First-principles data

When a neutral Al vacancy in BaCdAlSi<sub>2</sub> [P3m1, trigonal] (periodic cell with 30 atoms) is calculated with AM05, the density of states within about 0.4 eV of the Fermi energy is 0.363 states/eV per atom.
When TiGeSi [F222, orthorhombic] is calculated with DFT (PBEsol), the density of states within about 0.4 eV of the Fermi energy is 0.353 states/eV per atom.